First-principles data

compound	symmetry	case	theory	result
CsTi2SbO6	P-1	-	DFT (r2SCAN)	atomic volume 17.7 A^3/atom
tetragonal SrCaPbSe$_{3}$	I4mm, tetragonal	temperature: 300	Boltzmann equation in r²SCAN+rVV10	isotropic average of the lattice thermal conductivity tensor at 300 K (Boltzmann transport, r2SCAN meta-GGA) 3.27 W m⁻¹ K⁻¹; minimum principal component of κ$_{ph}$(300 K) from the BTE at the r²SCAN level 1.90 W m⁻¹ K⁻¹; ratio of maximum to minimum directional lattice thermal conductivity at 300 K from the Boltzmann transport equation with the r2SCAN functional 2.08; mean relative phonon linewidth at 300 K (BTE, r2SCAN) 2.69 %; wave-like tunneling fraction of the lattice thermal conductivity at 300 K from the Boltzmann transport equation with r2SCAN 5.40 %